Calculated properties

Crystal	Symmetry	experiment	Method	Refractive index anisotropy (Δn)	Index of refraction
orthorhombic AuIn3Li2Pd2Ti3	Imm2, No. 44	-	HSEsol, of the electrons alone, at long wavelengths	0.074	4.709
P	Cmc21	P (black phosphorus, Cmce): size of the birefringence 0.245 (at 520 nm); P (white, cubic, I-43m): refractive index 2.1463	HSEsol, of the electrons alone, at long wavelengths	0.662	2.686
La14Ti12O45	P-3	-	r²SCANh, of the electrons alone, at long wavelengths	0.090	2.287
trigonal B2F2O7P2	P3, No. 143	-	r²SCAN, of the electrons alone, at long wavelengths	0.087	1.530
orthorhombic BaN2OW	Pna21, No. 33	-	r²SCANh, of the electrons alone, at long wavelengths	0.402	2.563
tetragonal SiO2 (silicon(IV) oxide)	I-42d, No. 122	SiO2 (quartz): refractive index 1.544 (white light); SiO2 (quartz, P3121): size of the birefringence 0.009 (approximate value)	r²SCAN, of the electrons alone, at long wavelengths	0.003	1.466
BaPbTi2O6	P3m1	-	r²SCANh, of the electrons alone, at long wavelengths	0.084	2.355
hexagonal Cu3LiO6Ti2	P63/mcm, No. 193	-	r²SCAN+U, of the electrons alone, at long wavelengths	0.104	2.504